| crystal | space group | case | theory | result |
|---|---|---|---|---|
| BaCaPtAs2 | C2/m | no spin | r²SCAN | enthalpy of formation -1.13 eV per atom |
| Sb4As2Te3 | P-3m1, No. 164 | - | r2SCAN+D4 | modulus of elasticity in shear 25 GPa; Young's modulus 60 GPa |
| ZnTiN2 | P3m1 | - | r2SCANh | volume 10.5 Å³ per atom |
| CrRuSbO7 | P-1, No. 2 | - | r2SCAN+U+rVV10 | enthalpy of formation -1.50 eV per atom |